Tl2SeBr6 in I4/m, (101) surface plane, 17.7 Å thick film
functional: r2SCAN+rVV10
remark: doubtful: it includes the strain energy of another functional's geometry
surface energy σ: 0.14 J/m²

Ga3Al3NAs5 in Pm, neutral Ga-on-Al antisite (next to 1 N), 24-atom cell
functional: r2SCAN
remark: doubtful: the result may have an error that comes from the set-up or the analysis
average outward relaxation of the first-neighbor shell around the defect: 0.039 Å

Mg2YPd4Al in R-3m, La substituting for Y, 1 of 4 replaced
functional: r2SCAN+SOC
DOS near EF (about ±0.4 eV): 0.391 states/eV per atom

ZrS2I2 in C2/m
functional: HLE16
calculated maximum gap around the Fermi energy: 1.536 eV
calculated E_LUMO − E_HOMO: 1.536 eV

In4Al2P3As3 in P3m1, Fe substituting for Al (site 1 of 2), 1 of 8 replaced
functional: r2SCAN
lattice parameter a: 4.148 Å
lattice parameter c: 20.29 Å
mean distance between the dopant and its 4 nearest neighbours: 2.479 Å
volumetric strain based on volume per atom: -0.068 %

Au2In6Sn in P-3m1
functional: BEEF-vdW
DOS near EF (about ±0.2 eV): 0.355 states/eV per atom

Cu4SiGeSe6 in Cm
functional: PBEsol
cell volume per atom: 20.9 Å³/atom

Ga4P3As in Cc, Te substituting for P (site 1 of 3), 1 of 12 replaced
functional: HSE06
remark: doubtful: differences from other cells or methods may come from unequal k-meshes, smearings or other settings
calculated maximum gap around the Fermi energy: 1.577 eV
measured: GaP0.75As0.25 (alloy, F-43m): band gap 2.12 eV (300 K, indirect, single-crystal epitaxial film, optical measurement)